Simulation summary

An O atom (bonded to 2 Ga and 1 Zn; 3.62 Å from the defect) at an O vacancy (charge 0; the missing O was bonded to 3 Ga; nearest metals Ga at 1.6 Å, Ga at 1.6 Å, Ga at 2.9 Å, Zn at 3.7 Å and Ga at 3.7 Å) in amorphous gallium-zinc oxide (5:1 Ga:Zn) was studied in DFT (r2SCAN) (remark: such values missed their lab check; a learned potential made the glass), where its ¹⁷O QCC (C_Q) equals 5.17 MHz and its ηQ equals 0.65.

An O atom (bonded to 3 In; 3.27 Å from the defect) at an O vacancy (charge 0; the missing O was bonded to 1 In and 2 Ga; nearest metals Ga at 1.7 Å, Ga at 2.0 Å, In at 2.4 Å, In at 2.9 Å and Ga at 3.7 Å) in amorphous indium-gallium oxide (2:1 In:Ga) was studied in LAK on r2SCAN geometries (remark: such values missed their lab check; a learned potential made the glass; it may ionize in a larger cell), where its ¹⁷O QCC (C_Q) equals 5.19 MHz.

Within HSE06 on r2SCAN geometries, an O atom (bonded to 1 In and 3 Zn; 3.51 Å from the defect) at an O vacancy holding one H (charge +1; as H on metal; the missing O was bonded to 1 In, 1 Ga and 1 Zn; nearest metals Ga at 1.8 Å, Zn at 2.3 Å, In at 2.6 Å, Ga at 3.2 Å and Zn at 3.3 Å) in a-In–Ga–Zn–O with cation ratio In:Ga:Zn = 1:2:1 (remark: such values missed their lab check; a learned potential made the glass) is found to have a ¹⁷O QCC (C_Q) of 3.41 MHz.

Within HSE06 on r2SCAN geometries, an O atom (bonded to 2 In, 1 Ga and 1 Zn; 2.51 Å from the defect) at interstitial H (charge -1; as a hydroxyl; nearest metals Zn at 2.4 Å, In at 2.5 Å, Zn at 2.7 Å, In at 2.8 Å and In at 3.0 Å) in a-In–Ga–Zn–O with cation ratio In:Ga:Zn = 4:1:1 (remark: such values missed their lab check; a learned potential made the glass; it may ionize in a larger cell; metals trap two of the electrons, and in HSE06 such forms are almost never as stable as charge +1) is found to have a ¹⁷O QCC (C_Q) of -1.91 MHz.

Within DFT (r2SCAN), an O atom (bonded to 1 Ga and 3 Zn; to 1 Ga and 2 Zn without the defect; 3.80 Å from the defect) at interstitial H (charge +1; as a hydroxyl; nearest metals Zn at 2.4 Å, Zn at 2.5 Å, Zn at 2.5 Å, Zn at 2.6 Å and Zn at 2.6 Å) in amorphous gallium-zinc oxide (1:5 Ga:Zn) (remark: such values missed their lab check; a learned potential made the glass) is found to have a ¹⁷O QCC (C_Q) of 3.83 MHz and a ηQ of 0.44.

An O atom (bonded to 3 In and 1 Zn; 3.59 Å from the defect) at an O vacancy with one H 2.9 Å away (charge -1; as H on metal; the missing O was bonded to 2 In, 1 Ga and 1 Zn; the metals nearest to the vacant site are In at 1.4 Å, Ga at 1.7 Å, In at 2.5 Å, Zn at 2.5 Å and In at 3.6 Å) in a-In–Ga–Zn–O with cation ratio In:Ga:Zn = 3:1:1 was studied in DFT (r2SCAN) (remark: such values missed their lab check; a learned potential made the glass; metals trap two of the electrons, and in HSE06 such forms are almost never as stable as charge +1; the sign means little, as η is near 1), where its ¹⁷O QCC (C_Q) equals 2.67 MHz and its ηQ equals 0.94.

Within HSE06 on r2SCAN geometries, an O atom (bonded to 3 Ga; 2.69 Å from the defect) at an O vacancy holding two H (charge 0; as two H on metals; the missing O was bonded to 3 Ga; nearest metals Ga at 1.8 Å, Ga at 1.9 Å, Ga at 2.0 Å, Ga at 2.8 Å and Ga at 3.2 Å) in amorphous Ga2O3 (remark: such values missed their lab check; a learned potential made the glass) is found to have a ¹⁷O QCC (C_Q) of 6.50 MHz.

An O atom (bonded to 1 In and 3 Zn; 3.05 Å from the defect) at an O vacancy (charge +2; the missing O was bonded to 1 In and 3 Zn; nearest metals Zn at 2.4 Å, In at 2.4 Å, Zn at 2.5 Å, Zn at 2.7 Å and Zn at 2.9 Å) in amorphous In-Zn oxide (In:Zn = 1:3) was studied in DFT (r2SCAN) (remark: such values missed their lab check; a learned potential made the glass), where its ¹⁷O QCC (C_Q) equals 3.17 MHz and its ηQ equals 0.67.

An O atom (bonded to 3 In and 1 Zn; to 3 In without the defect; 3.28 Å from the defect) at interstitial H (charge +1; as a hydroxyl; nearest metals Ga at 2.5 Å, In at 2.6 Å, Zn at 2.7 Å, In at 2.8 Å and Ga at 2.8 Å) in a-In–Ga–Zn–O with cation ratio In:Ga:Zn = 2:3:1 was studied in HSE06 on r2SCAN geometries (remark: such values missed their lab check; a learned potential made the glass), where its ¹⁷O QCC (C_Q) equals 1.40 MHz.

An O atom (bonded to 2 In, 1 Ga and 1 Zn; to 3 In, 1 Ga and 1 Zn without the defect; 3.92 Å from the defect) at interstitial H (charge -1; as a hydroxyl; nearest metals Ga at 2.3 Å, Ga at 2.5 Å, In at 2.6 Å, In at 3.1 Å and In at 3.2 Å) in a-In–Ga–Zn–O with cation ratio In:Ga:Zn = 3:2:1 was studied in DFT (r2SCAN) (remark: such values missed their lab check; a learned potential made the glass; metals trap two of the electrons, and in HSE06 such forms are almost never as stable as charge +1; includes a lasting rearrangement of the glass), where its ¹⁷O QCC (C_Q) equals 2.57 MHz and its ηQ equals 0.83.

Within LAK on r2SCAN geometries, an O atom (bonded to 3 In and 1 Zn at 2.01 to 2.26 Å) in amorphous indium-zinc oxide (2:1 In:Zn) (melt-quench model no. 6, without defects) (remark: such values missed their lab check; a learned potential made the glass) is found to have a ¹⁷O QCC (C_Q) of 2.04 MHz.

An O atom (bonded to 2 In and 2 Zn; 2.29 Å from the defect) at an O vacancy holding one H (charge +1; as H on metal; the missing O was bonded to 5 Zn; nearest metals Zn at 1.9 Å, Zn at 2.0 Å, Zn at 2.1 Å, Zn at 2.4 Å and Zn at 2.5 Å) in amorphous indium-zinc oxide (1:2 In:Zn) was studied in HSE06 on r2SCAN geometries (remark: such values missed their lab check; a learned potential made the glass), where its ¹⁷O QCC (C_Q) equals 2.64 MHz.

An O atom (bonded to 1 In, 1 Ga and 1 Zn; 3.71 Å from the defect) at interstitial H (charge -1; as a hydroxyl; nearest metals Ga at 2.5 Å, Zn at 2.6 Å, Zn at 2.6 Å, Zn at 2.9 Å and Ga at 2.9 Å) in a-In–Ga–Zn–O with cation ratio In:Ga:Zn = 1:1:4 was studied in LAK on r2SCAN geometries (remark: such values missed their lab check; a learned potential made the glass; it may ionize in a larger cell; metals trap two of the electrons, and in HSE06 such forms are almost never as stable as charge +1), where its ¹⁷O QCC (C_Q) equals 3.79 MHz.

An O atom (bonded to 2 In and 1 Zn; to 3 In and 1 Zn without the defect; 2.92 Å from the defect) at an O vacancy holding two H (charge +2; as one H on metal and a hydroxyl; the missing O was bonded to 3 In; nearest metals In at 1.9 Å, In at 2.3 Å, In at 2.7 Å, Zn at 3.3 Å and Zn at 3.4 Å) in amorphous indium-zinc oxide (1:1 In:Zn) was studied in DFT (r2SCAN) (remark: such values missed their lab check; a learned potential made the glass; includes a lasting rearrangement of the glass), where its ¹⁷O QCC (C_Q) equals 5.24 MHz and its ηQ equals 0.55.

An O atom (bonded to 2 Ga and 1 Zn; 3.48 Å from the defect) at interstitial H (charge -1; as a hydroxyl; nearest metals Zn at 2.3 Å, Zn at 2.4 Å, Ga at 2.6 Å, Zn at 2.6 Å and In at 3.0 Å) in amorphous In-Ga-Zn oxide (In:Ga:Zn = 1:3:6) was studied in HSE06 on r2SCAN geometries (remark: such values missed their lab check; a learned potential made the glass; metals trap two of the electrons, and in HSE06 such forms are almost never as stable as charge +1; includes a lasting rearrangement of the glass; the sign means little, as η is near 1), where its ¹⁷O QCC (C_Q) equals 4.24 MHz.

An O atom (bonded to 4 Zn; 2.82 Å from the defect) at an O vacancy holding one H (charge -1; as H on metal; the missing O was bonded to 2 Ga and 2 Zn; nearest metals Ga at 1.7 Å, Zn at 2.1 Å, Ga at 2.3 Å, Zn at 2.4 Å and Zn at 2.8 Å) in amorphous Ga-Zn oxide (Ga:Zn = 1:1) was studied in DFT (r2SCAN) (remark: such values missed their lab check; a learned potential made the glass; it may ionize in a larger cell; metals trap two of the electrons), where its ¹⁷O QCC (C_Q) equals -0.84 MHz and its ηQ equals 0.31.